DFT-r2SCAN predicts that cubic MnNi₄Pd in F4̄3m has a shortest Ni–Ni bond length of 2.33 angstrom, a closest Mn–Ni contact distance of 2.74 angstrom and a closest Ni–Pd contact distance of 2.74 angstrom.
DFT-r2SCAN gives MgCo2P2 in I4/mmm a closest Co–P contact distance of 2.20 angstrom and a closest Mg–P contact distance of 2.89 angstrom.
DFT-r2SCAN predicts that Hf2TaPt9 in P4/mmm has a shortest Pt–Pt bond length of 2.80 angstrom, a closest Ta–Pt contact distance of 2.80 angstrom and a closest Hf–Pt contact distance of 2.82 angstrom.
DFT-r2SCAN gives orthorhombic Co₅Ga₃ in Cmmm a closest Co–Ga contact distance of 2.43 angstrom and a shortest Co–Co bond length of 2.45 angstrom.
DFT-r2SCAN gives hexagonal HfNiC in P6̄2m a closest Ni–C contact distance of 2.22 angstrom and a closest Hf–C contact distance of 2.38 angstrom.
r2SCAN+rVV10 predicts that monoclinic C₁₄H₁₆BrNO₄ in P2₁ has a closest H–N contact distance of 1.03 angstrom, a closest C–H contact distance of 1.08 angstrom, a closest C–O contact distance of 1.23 angstrom, a shortest C–C bond length of 1.38 angstrom and a closest C–Br contact distance of 1.90 angstrom.
DFT-r2SCAN predicts that Cs4RbNp3O12 in Immm has a closest Np–O contact distance of 1.84 angstrom, a closest Rb–O contact distance of 2.65 angstrom and a closest Cs–O contact distance of 3.20 angstrom.
DFT-r2SCAN gives tetragonal Ti₃NbPd₁₂ in P4/mmm a closest Ti–Pd contact distance of 2.73 angstrom, a closest Nb–Pd contact distance of 2.76 angstrom and a shortest Pd–Pd bond length of 2.76 angstrom.